r²SCAN gives As on N's site next to F on N's site in wurtzite GaN (P63mc) (charge +2, Cs symmetry) a F–Ga separation averaged over 3 neighbours of the defect's fluorine atom (72-site supercell, single-k-point sampling) of 2.179 Å and a net integrated spin magnetization of 0 μ_B. HSE06 ΔSCF gives an N atom (bonded to 2 Si at 1.60 to 1.64 Å with an angle of 131°; 1.8 Å from the defect's centre; 3.7 Å into the amorphous Si3N4 from the interface at the N face (000-1) of Al0.25Ga0.75N) at an N vacancy (charge -1; 2.3 Å into the amorphous Si3N4 from the interface at the N face (000-1) of Al0.25Ga0.75N) in a stack of Si3N4 on the polar faces of Al0.25Ga0.75N (remark: atoms' shifts narrowly missed their lab check; one small model of the interface; includes a wider rearrangement of the stack; a bond of the stack has broken; a lower structure may be missing) a defect-induced shift in the N 1s binding energy of the same atom of -1.42 eV. ωB97M-V/SMD//B3LYP-D4 with 12 explicit outer waters and a learned potential's vibrations gives the aqueous conversion of [Sb(C4H4O6)(OH)4]⁻ (octahedral, singlet, ligand bound by 1 alcohol O and 1 carboxyl O, protonated at alcohol O and carboxyl O) to [Sb(C4H3O6)(OH)3]⁻ (octahedral, singlet, ligand bound by 1 alcohol O and 2 carboxyl O, protonated at alcohol O) (balanced by liquid water; ligand, in any protonation state: L-tartrate) (remark: not checked against measurements; unsure by about 10 kJ/mol) a standard ΔG at 25 °C of 22.0 kJ/mol. ωB97M-V/C-PCM//B3LYP-D4 predicts that the aqueous cleavage of the Si-O bond of Si(OH)3-OGe(OH)3 (a cluster model of SiGe's oxide) by F⁻ with NH4⁺ (associative reaction path, 1 M etchant as a preformed complex, 3 added explicit waters) (remark: this method missed its lab check) has an activation free energy at 25 °C (largest rise from the reactants or any earlier minimum) of 48.4 kJ/mol and a log10 of the Eyring rate constant per bond (s⁻¹) at 25 °C and 1 M preassociated etchant of 4.3. r²SCAN-D4//ωB97X-D3(BJ) gives the reactant complex of the gas-phase reaction Hf(CH3)2Cp2 + Si(OH)3(Si(OH)3) → Hf(Si(OH)3)(CH3)Cp2 + Si(OH)3(CH3) (singlet; second reactant: a molecular model of an oxygen vacancy, which is an Si-Si bond; surface modeled: silica) (remark: not checked against measurements) an enthalpy at 298 K with respect to the infinitely separated reactants of -27.6 kJ/mol. r²SCAN+rVV10 gives a freestanding (110)-oriented film of GeO₂ in the α-PbO₂ structure (Pbcn, 4 cation layers thick) (H₂O adsorbed on both surfaces at 3 per 33 Å² each, indexed to lattice parameters 4.3, 5.3 and 4.8 Å) (remark: not checked against measurements) an average bond distance in metal layer 1 counting inward from the surface (mean of top and bottom) of 1.889 Å and an average bond distance in metal layer 2 counting inward from the surface (mean of top and bottom) of 1.890 Å. r²SCAN predicts that an O atom (bonded to 1 Ga and 2 Zn; 3.01 Å from the defect) at interstitial H (charge -1; as a hydroxyl; nearest metals Zn at 2.4 Å, Zn at 2.5 Å, Zn at 2.6 Å, Zn at 2.6 Å and Ga at 3.2 Å) in amorphous gallium-zinc oxide (1:2 Ga:Zn) (remark: such values missed their lab check; a learned potential made the glass; metals trap two of the electrons, and in HSE06 such forms are almost never as stable as charge +1; includes a lasting rearrangement of the glass) has a nuclear quadrupole coupling constant C_Q of ¹⁷O of 4.42 MHz and a η_Q of 0.48. PBEsol ΔSCF on r²SCAN+rVV10 geometries predicts that an N atom (in C6H18N3Sn; bonded to 2 C and Sn) of reacted Sn(NMe2)4 (split into C6H18N3Sn (on Al) and C2H6N (on Al)) on bare Al(111) (coverage 0.91 per nm²) (remark: its lab check passed, but had no case like this; other products may be lower; the hole is probably overscreened in this small cell; a charge-transfer final state, so the main line may lie higher) has a N 1s BE (vs. E_F, one-point calibration to experiment) of 397.92 eV. PBE0-D3(BJ)//ωB97X-D3(BJ) gives the vapor-phase addition of CH₃OH to the tungsten complex W((CH₃)₃CN)2(N(CH₃)₂)2 to form W((CH₃)₃CNH)((CH₃)₃CN)(N(CH₃)₂)2(CH₃O) (remark: not checked against measurements) an activation enthalpy ΔH‡ at 298 K for the singlet pathway from isolated reactants of 25.1 kJ/mol. r²SCAN+rVV10 gives a free-standing (001) film of 6 cation layers cut from polar orthorhombic (Pca21) ZrO2 (polar axis c, 1×2 cell, with 2 × (OH⁻ added on the positive face and H⁺ added on the negative face), doped with 2 La for Zr and 1 O vacancy per 53 Å² cell, dopants in the outermost cation layer at the polarization's negative face) (remark: this method missed its lab check; the doped film is only metastable with the dopants in the middle; includes a rearrangement of a face with the dopants in the middle) a dopant segregation energy (mid-film reference, negative when segregation is favored) of -0.850 eV per La. HSE06 on r²SCAN geometries predicts that an In atom (bonded to 6 O; 3.94 Å from the defect) at an O vacancy with one H 3.5 Å away (charge -1; as H on metal; the missing O was bonded to 3 In and 1 Zn; the metals nearest to the vacant site are In at 1.9 Å, In at 2.2 Å, In at 2.2 Å, In at 2.4 Å and Zn at 2.9 Å) in a-InGaZnO (In:Ga:Zn = 4:2:3) (remark: such values missed their lab check, which had only other elements; a learned potential made the glass; it may ionize in a larger cell; metals trap two of the electrons, and in HSE06 such forms are almost never as stable as charge +1) has a ¹¹⁵In C_Q of -228 MHz. rev-vdW-DF2 predicts that the reaction AlH(CH3)2* → AlH(CH3)* + CH3* on Al/Sc-terminated Al3Sc(111) precovered with 2.5 acac per nm² (2.03 nm² cell, acac: acetylacetonate) (remark: this method missed its lab check on clean surfaces' barriers; the clean surface's cell may differ in width) has a coverage-induced shift of the transition-state energy from its clean-surface value, both relative to the gas phase of 0.16 eV. rev-vdW-DF2 predicts that the band of the bend of OH bonded to Si (mixed with the Si-O stretch of OH bonded to Si; motion of the slab's own bonds; the higher in wavenumber of 2 such; 2 modes per cell) at the reacting site before the step O-SiMe3* + AlMe3 → O-AlMe2* + SiMe4 (earlier: SiMe3(NMe2) binds at O-H and loses NMe2 as HNMe2) on SiO₂(101) (α-cristobalite, 4.9 single silanols/nm²) (1.6 nm² supercell) (remark: not checked against measurements) has an IR band intensity per simulation cell (electric field along the surface normal) of 14 km/mol. LC-ωPBE-D3(BJ)/SMD//B3LYP-D4 predicts that the aqueous cleavage of the Ga-N bond of Ga(OH)₂(H₂O)-NHGa(OH)₂(H₂O) (a cluster model of GaN) by H₂O₂ (keeping its O-O bond) (3 additional explicit water molecules, 1 M etchant, pathway in which the metal first binds the incoming group) (remark: this method missed its lab check; includes the metal's uptake of water; the metal may hold too few waters; forms with a further bridge, which can be much lower, were left out) has a Gibbs free energy of association of the separated reactants into the reactant complex at 25 °C of -8.7 kJ/mol, an intermediate free energy referenced to the free reactants (bond not yet broken, entering group other than water bonded to the metal, 25 °C) of -0.4 kJ/mol and a ΔG of the product complex vs. separated reactants (25 °C) of -7.8 kJ/mol. r²SCAN+rVV10//rev-vdW-DF2 gives the BBr₂ adsorbate on Mo(111) (remark: the same calculation in rev-vdW-DF2 missed its lab check; some starts fell apart, so it may be short-lived) a formation energy w.r.t. HBr(g) + BH₃(g) + H₂(g) of -3.68 eV. DD-r²SCAN predicts that N_O in ordered Hf₀.₅Zr₀.₅O₂ (Pc, monoclinic) (on the O sublattice with 2 Hf and 1 Zr neighbours, average bond length 2.11 Å, total magnetization 1 μB for q = +2 and 0 μB for q = +1, in a metastable structure at q = +2) (remark: such values missed their lab check) has an E(q = +2, R_eq of q = +1) − E(q = +2, R_eq of q = +2) of 1.40 eV, a dimensionless Huang–Rhys coupling constant S for the defect relaxing in charge state +2 from its charge +1 geometry of 37, an accepting-mode phonon energy ħΩ for charge state +2, along the +2/+1 configuration coordinate of 34 meV, an E(q = +1, R_eq of q = +2) − E(q = +1, R_eq of q = +1) of 1.44 eV, a dimensionless Huang–Rhys coupling constant S for the defect relaxing in charge state +1 from its charge +2 geometry of 36 and an accepting-mode phonon energy ħΩ for charge state +1, along the +2/+1 configuration coordinate of 35 meV. r²SCAN+rVV10 predicts that HNMe2 adsorbed on graphite(0001) (adsorbed as the whole molecule, 0.77 per square nanometre) has an E_slab+ads − E_slab − E_ads,free of -0.35 eV. HSE06 gives Co_Hf in zircon-type hafnium silicate (charge -1, spin 2, about C2v symmetry, nucleus: O with 1 Si at 1.63 Å, 1 Co at 2.03 Å and 1 Hf at 2.23 Å, 2.03 Å from the atom with the most spin, mean of 2 alike) an isotropic hyperfine parameter a for ¹⁷O of -17.0 MHz, a uniaxial hyperfine constant b of the oxygen-17 nucleus (A∥ = a + 2b) of -2.73 MHz, an atomic spin population (Voronoi partitioning) of 0.085 electrons, an atomic s spin population ρ_s (PAW sphere) of 0.008 electrons and a p-orbital spin population in the atom's PAW sphere of 0.072 electrons. r²SCAN+rVV10 predicts that one H2 molecule in a-Hf₂Si₂O₅N₂ (at one cell's bottleneck, in a ring of 3 Hf, 2 Si, 1 N and 4 O atoms, centred 1.57 Å from the nearest atom of the undisturbed glass, closest contact H to O 1.69 Å, at the transition state) (remark: a learned potential made the glass; bonds of the glass change) has a net Bader charge on the molecule of -0.03 e, a guest molecule bond length of 0.749 Å, a maximum displacement d_max of any glass atom of 0.54 Å and a strain energy stored in the glass of 0.67 eV. PBEsol on HSE06 geometries gives the (O_P + N_P) complex in zincblende indium phosphide (F-43m, cubic) (charge 0, spin 1/2, about Cs symmetry, nucleus: P with 4 In at 2.56 Å, 6.55 Å from the atom with the most spin, mean of 2 alike) (remark: the isotropic part lacks core polarization; in a test radical the isotropic part was over 25% off the all-electron value) an isotropic ³¹P hyperfine coupling constant of 38.0 MHz and a ³¹P dipolar HFC A_dip (A∥ = A_iso + 2A_dip) of 3.70 MHz. ωB97M-V/SMD//B3LYP-D4 gives the second intermediate in the aqueous cleavage of the Si-O bond of Si(OH)3-OB(OH)2 (a cluster model of borosilicate glass) by HF with HCl (3 further explicit waters, etchant at 1 mol/L, its parts already together, associative path; at this point: adduct) a Wiberg bond index of the Si–O bond to the leaving group of 0.34, an intrinsic atomic orbital (IAO) charge on the Si center of 1.95 e, an IAO partial charge of the leaving oxygen atom of -0.71 e and a Si-F Wiberg bond order (new bond) of 0.54. harmonic transition-state theory on optB88-vdW//rev-vdW-DF2 gives the reaction Rh(C2H4)2(acac)* → Rh(C2H4)2* + acac* on Rh(211) precovered with 1.7 acac per nm² (1.78 nm² cell, acac: acetylacetonate) (remark: the same calculation in rev-vdW-DF2 missed its lab check on clean surfaces' barriers; a lower path may have been missed; any barrier to entering the layer is left out; DFT didn't follow the whole path; may be too fast, as any rise to the separated fragments isn't counted) a common logarithm of the reaction probability per surface collision from the gas phase at 300 °C, layer blocking not included of 0.0. optB86b-vdW on r²SCAN geometries predicts that Re diffusion by exchange with a vacancy in cubic AlOs (Pm-3m, cubic) (Al-substitutional, in a pair with V_Al, rich limits at Δμ_i = 0 or zero vacancy formation energy, whichever is reached first, without other compounds) (remark: the same calculation in r2SCAN missed its lab check; diffusion in real samples may be far faster) has an activation energy of diffusion with equilibrium vacancies, Os-rich of 6.94 eV and an activation energy of diffusion with equilibrium vacancies, Al-rich of 7.68 eV. r²SCAN-D4//ωB97X-D3(BJ) gives the gas-phase dissociative ionization e⁻ + SeH(OSiMe3) → Se(OSiMe3)⁺ + H + 2 e⁻ (remark: not checked against measurements) a thermodynamic threshold energy at 0 K of 10.82 eV.